Simulation summary

Crystal & Space group & Case & Theory & ⟨d(Si–O)⟩ over 4 O neighbors of the defect Si [Å] \\
\hline
InGaZnO$_4$ & No. 10 & oxygen monovacancy neighboring substitutional silicon on the gallium site ($\mathrm{V_{O}}$–$\mathrm{Si_{Ga}}$), Ga and Zn ordered in rows, charge +1, C1 but nearly Cs symmetry & RPBE at r2SCAN's lattice & 1.650 \\